Computed values

Formula & Space group & System & Method & Result \\
\hline
BGe$_{2}$As & I$\bar{4}$2d & - & PET-MAD-S 1.6 (machine-learned potential) & formation energy from the elements 0.06 eV atom⁻¹ \\
W2IrPt & P2/m & 2 + 2 superlattice & SevenNet-0 (machine-learned potential) & B$_{0}$ 335 GPa \\
BaCaO4 & Cmmm, no. 65 & superlattice period 1 + 1 & GGA-PBEsol & m$_{e}$* 0.65 m_e \\
Ga$_{2}$AsP & Pca2$_{1}$ & SL with (m, n) = (2, 2) & r2SCAN+rVV10 & hole effective mass m$_{h}$* harmonically averaged over directions 0.223 m_e \\